Calculated properties

formula & case & functional & remark & standard Gibbs energy change at 25 °C [kJ/mol] \\
\hline
the aqueous conversion of [Mn(C2O4)2(H2O)2]²⁻ (distorted octahedral, sextet, ligand bound by 4 carboxyl O) to [Mn(C2O4)2(H2O)]²⁻ (trigonal bipyramidal, sextet, ligand bound by 4 carboxyl O) & balanced by liquid water; ligand, in any protonation state: oxalate & PBE0-D3(BJ)/SMD//B3LYP-D4 with no outer waters & not checked against measurements & -2.4 \\
aqueous conversion of [Fe(C5H11NO2S)(OH)(H2O)4]²⁺ (octahedral, sextet, ligand bound by 1 carboxyl O, protonated at amine N) to [Fe(C5H11NO2S)(OH)(H2O)2]²⁺ (octahedral, sextet, ligand bound by 1 amine N, 1 carboxyl O and 1 thioether S, protonated at carboxyl O) & balanced by liquid water; ligand, in any protonation state: L-methioninate & ωB97M-V/SMD//B3LYP-D4 with no outer waters & not checked against measurements & 6.8 \\
the aqueous conversion of [MoO2(C3H2O4)(C3H3O4)(OH)]²⁻ (distorted octahedral, singlet, ligand bound by 3 carboxyl O, protonated at carboxyl O) to [MoO2(C3H2O4)2]²⁻ (octahedral, singlet, ligand bound by 4 carboxyl O) & balanced by liquid water; ligand, in any protonation state: malonate & ωB97M-V/SMD//B3LYP-D4 with no outer waters & not checked against measurements & -8.8 \\
aqueous conversion of [Ca(C2H7O7P2)(H2O)5]⁺ (distorted pentagonal bipyramidal, singlet, ligand bound by 2 phosphoryl O, protonated at alcohol O and phosphoryl O ×3) to [Ca(C2H7O7P2)(H2O)4]⁺ (octahedral, singlet, ligand bound by 2 phosphoryl O, protonated at alcohol O and phosphoryl O ×3) & balanced by liquid water; ligand, in any protonation state: 1-hydroxyethane-1,1-diphosphonate & LC-ωPBE-D3(BJ)/SMD//B3LYP-D4 with no outer waters & not checked against measurements & 2.4 \\